Ga2AlAs2Sb (I-4m2)
functional: HSE06 hybrid DFT
computed E_g: 0.9 eV

PbBrI (#156), isolated sheet, thickness 1 layer
functional: rev-vdW-DF2
remark: doubtful
electron affinity: 4.0 eV

LuN (Fm-3m), (110) surface, 10.1 Å film
functional: RPBE
valence band maximum below the vacuum level: 2.5 eV

Zr₃Al intermetallic (#221), (111) surface plane, 10.0 Å thin film
functional: r2SCAN meta-GGA
WF: 4.1 eV

vacancy-ordered double perovskite rubidium hexabromostannate(IV), Te(Br), doped with 16.7% tellurium
functional: revPBE
total spin magnetic moment of the cell: 1 Bohr magnetons
maximum site-projected spin moment: 0.816 Bohr magnetons

Sc₂AlGa₃As₆ (scandium aluminum gallium arsenide) (#157)
functional: PET-MAD-S 1.6 (machine-learned potential)
K_0: 63 GPa

dibismuth tritelluride (#166)
functional: DFT (PBE)
computed E_g (direct): 0.253 eV
measured: smallest direct gap 0.18 eV

silver pertechnetate (#88), Ag(Tc)⁰, 24-atom supercell, elemental reference states
functional: DFT (PBEsol)
remark: doubtful: it includes the strain energy of another functional's geometry
ΔE_f: 10.1 eV

In₃PAs₂(100) slab (#44), 6.4 Å thin film
functional: DFT (PBEsol)
surface energy γ: 0.6 J m⁻²

GeSiN2O (P21), (001) surface, 4.8 Å film
functional: DFT (PBEsol)
valence band maximum below the vacuum level: 6.6 eV

TiNb3Al2C2 (P3m1), neutral Ti vacancy, 32-atom cell, from the pure elements
functional: DFT (PBE)
ΔE_f: 4.8 eV

InAlSb2 (Cm), Hf substituting for In (site 1 of 2), 25% Hf
functional: DFT (PBEsol)
cell length a: 14.86 Å
unit cell dimension b: 4.469 Å
c: 7.803 Å
average distance from the dopant site to its 4 nearest neighbors: 2.782 Å
per-atom volume change ΔV/V_0: 0.283 %